[r2SCAN+rVV10] monoclinic (P21/c) HfO2 with Sc on 6.25% of the cation sites and compensating vacancies on 1.56% of the O sites, clamped to the polar phase's (111) plane at 0% biaxial strain, in its own lowest orientation, one quasi-random Hf30Sc2O63 cell (remark: the monoclinic phase is strongly distorted): average volume per cation = 34.86 Å³, average in-plane stress (positive = tensile, negative = compressive) = 3.1 GPa
[r2SCAN+rVV10] polar orthorhombic (Pca21) Hf0.5Zr0.5O2 with La on 6.25% of the cation sites and compensating vacancies on 1.56% of the O sites, (111) thin film, in-plane biaxial strain -1%, one Hf15Zr15La2O63 quasirandom supercell, homogeneous ferroelectric switching with the path passing through the tetragonal polymorph (remark: the tetragonal structure is distorted): V/N_cation at the transition state = 34.05 Å³, theoretical energy band gap (at the transition state) = 4.0 eV
[r2SCAN+rVV10] polar orthorhombic (Pca21) Hf0.5Zr0.5O2 with Sn on 6.25% of the cation sites, stress-free, one quasi-random Hf15Zr15Sn2O64 cell, uniform polarization reversal through the tetragonal structure: V/N_cation at the transition state = 33.64 Å³, theoretical energy band gap (at the transition state) = 4.5 eV
[r2SCAN+rVV10] Sr-doped, O-deficient tetragonal HfO2 (P42/nmc) with Sr on 3.12% of cation sites and compensating vacancies on 1.56% of O sites, epitaxial constraint: polar phase (111), biaxial strain -3%, orientation of lowest energy for this phase, 1 SQS, Hf31SrO63 (remark: the tetragonal cell is distorted, and is tetragonal only on average): average volume per cation = 33.55 Å³, average in-plane stress (positive = tensile, negative = compressive) = -1.5 GPa